First-principles data

We ran RPBE//rev-vdW-DF2 on the reaction BI3* → BI2* + I* on Mo(321) (remark: an adsorbate has partly split; the saddle is mainly another motion than the bond's breaking; a reactant or product has no intact minimum; further bonds break past the saddle) and found that its activation barrier from the adsorbed reactant is 0.02 eV.
When SiCl2N(C(CH3)(NCH(CH3)2))(CH(CH3)2)* → SiClN(C(CH3)(NCH(CH3)2))(CH(CH3)2)* + Cl* on Ni/Si-terminated NiSi(010) (axes b < a < c) is calculated with optB88-vdW//rev-vdW-DF2 (remark: the same calculation in rev-vdW-DF2 missed its lab check), the activation barrier from the adsorbed reactant is 0.21 eV.
When the reaction Hf(NH2)Cp2Cl2* → Hf(HCl)Cp2(NH)Cl* on Hf/N-terminated HfN(100) is calculated with optB88-vdW//rev-vdW-DF2 (remark: the same calculation in rev-vdW-DF2 missed its lab check; an adsorbate's ring lies on the surface, and has nearly left its metal; the path's real top is probably higher; only an estimate, as no saddle converged), the activation barrier from the adsorbed reactant is 2.64 eV.
When the reaction cyclo[CH(SiH2)CHCHCHCH]* → cyclo[CH(SiH)CHCHCHCH]* + H* on Mo/Si-terminated tetragonal MoSi2(110) is calculated with rev-vdW-DF2 (remark: this method missed its lab check), the activation barrier from the adsorbed reactant is 0.26 eV.
We ran r2SCAN+rVV10//rev-vdW-DF2 on adsorbed SiH4 → adsorbed SiH3 + adsorbed H on Co/Si-terminated CoSi(100) bearing 2.6 acac ligands per nm² (1.56 nm² cell, acac: acetylacetonate) (remark: the same calculation in rev-vdW-DF2 missed its lab check on clean surfaces' barriers; the barrier may be too high, as the path starts above the reactants' lowest state; the slab's lower magnetic state isn't used) and found that its activation barrier from the adsorbed reactant is 0.44 eV and its reverse activation barrier from the separately adsorbed products is 0.28 eV.
We ran optB88-vdW//rev-vdW-DF2 on the elementary step CH3CH2OH* → CH3CHOH* + H* on EtCp-covered Rh(111) (1.9 EtCp nm⁻²) (surface cell area 1.57 nm²) (remark: the same calculation in rev-vdW-DF2 missed its lab check on clean surfaces' barriers) and found that its activation barrier from the adsorbed reactant is 0.76 eV and its reverse activation barrier from the separately adsorbed products is 0.74 eV.
When the cleavage of CF3C(O)CC(CF3)O* into CF2C(O)CC(CF3)O* and F* on the Al/Cu-terminated (101) surface of θ-phase CuAl2 is calculated with RPBE//rev-vdW-DF2, the activation barrier from the adsorbed reactant is 0.35 eV.
We ran RPBE//rev-vdW-DF2 on SiF2I2(ads) → SiF2I(ads) + I(ads) on Ti5Si3(0001) with mixed Si/Ti termination (remark: the program warned about an electronic state; an adsorbate has partly split; it probably has a faster way to split) and found that its activation barrier from the adsorbed reactant is 0.13 eV.
When the reaction Ir(Me-amd)(CO)2* → Ir(Me-amd)(CO)* + CO* on Ir(111) precovered with 15.5 Zn per nm² (1.61 nm² cell, Me-amd: N,N'-dimethylacetamidinate) is calculated with rev-vdW-DF2 (remark: this method missed its lab check on clean surfaces' barriers), the activation barrier from the adsorbed reactant is 1.16 eV, the energy of the transition state relative to the gas-phase reactant is -0.14 eV and the energy of the transition state less that on the clean surface, both relative to the gas is 3.18 eV.
When CH3OH* → CH2OH* + H* on Ru(0001) with 1.9 chd per nm² (1.59 nm² cell, chd: 1,3-cyclohexadiene) is calculated with RPBE//rev-vdW-DF2 (remark: the reactant is unbound in this method, so this means little), the activation barrier from the adsorbed reactant is 1.01 eV.
We ran optB88-vdW//rev-vdW-DF2 on the reaction Ru(tmm)(CO)3* → Ru(tmm)(CO)2* + CO* on Al-terminated RuAl(100) precovered with 5.0 C2H5 per nm² (1.61 nm² cell, tmm: trimethylenemethane) (remark: the same calculation in rev-vdW-DF2 missed its lab check on clean surfaces' barriers; DFT didn't follow the whole path) and found that its activation barrier from the adsorbed reactant is 2.08 eV and its energy of the transition state relative to the gas-phase reactant is 1.56 eV.
When the surface reaction MoO2Br2_ad → MoOBr2_ad + O_ad on Si-terminated Mo3Si(110) in the presence of 5.9 coadsorbed I per nm² (surface cell area 1.35 nm²) is calculated with RPBE//rev-vdW-DF2 (remark: the layer rearranges into a higher form than its reference, and a lower one may exist; the reactant is unbound in this method, so this means little), the activation barrier from the adsorbed reactant is 0.41 eV.
When the reaction CHC(C)NCCHN* → CHC(C)N* + CCHN* on Co/Si-terminated CoSi2(110) is calculated with RPBE//rev-vdW-DF2, the activation barrier from the adsorbed reactant is 0.79 eV.
When the dissociation of Zn(acac)* into Zn* and acac* on Pt(111) (acac: acetylacetonate) is calculated with RPBE//rev-vdW-DF2, the activation barrier from the adsorbed reactant is 1.15 eV.
When the dissociation of adsorbed Al(CH3)2Cl into adsorbed Al(CH3)Cl and CH3 on the Al/Ni-terminated NiAl(110) surface bearing 3.2 PF3 per nm² (surface cell area 0.94 nm²) is calculated with rev-vdW-DF2 (remark: this method missed its lab check on clean surfaces' barriers; it may split as it lands), the activation barrier from the adsorbed reactant is 0.29 eV.
When the reaction Al(CH3CH(CH2)CH3)(N(CH3)2)* → Al(CH3CH(CH2)CH3)* + N(CH3)2* on Al-terminated D023-ZrAl3(110) is calculated with r2SCAN+rVV10//rev-vdW-DF2 (remark: the same calculation in rev-vdW-DF2 missed its lab check), the activation barrier from the adsorbed reactant is 0.79 eV.
When the reaction AlHI2* → AlI2* + H* on Al-terminated Ni2Al3(10-11) is calculated with optB88-vdW//rev-vdW-DF2 (remark: the same calculation in rev-vdW-DF2 missed its lab check), the activation barrier from the adsorbed reactant is 0.53 eV and the energy of the transition state relative to the gas-phase reactant is -2.25 eV.
We ran rev-vdW-DF2 on IrCl(CO)3* → IrCl(CO)2* + CO* on the (110) face of IrAl, Al/Ir-terminated, with 5.9 Cl nm⁻² preadsorbed (surface cell area 1.02 nm²) (remark: this method missed its lab check on clean surfaces' barriers; the layer rearranges into a higher form than its reference, and a lower one may exist; an adsorbed state may be short-lived; the surface itself rearranges; further bonds break past the saddle) and found that its activation barrier from the adsorbed reactant is 0.44 eV.
We ran rev-vdW-DF2 on the dissociation of adsorbed HCl into adsorbed Cl and H on the Si-terminated NiSi2(111) surface precovered with 15.6 Ni per nm² (surface cell area 1.15 nm²) (remark: this method missed its lab check on clean surfaces' barriers) and found that its activation barrier from the adsorbed reactant is 0.06 eV, its reverse activation barrier from the separately adsorbed products is 0.58 eV and its energy of the transition state relative to the gas-phase reactant is -0.35 eV.
When the reaction OH* → H* + O* on Al/Cu-terminated η2-CuAl(001) (axes b < c < a) is calculated with r2SCAN+rVV10//rev-vdW-DF2 (remark: the same calculation in rev-vdW-DF2 missed its lab check), the activation barrier from the adsorbed reactant is 1.04 eV.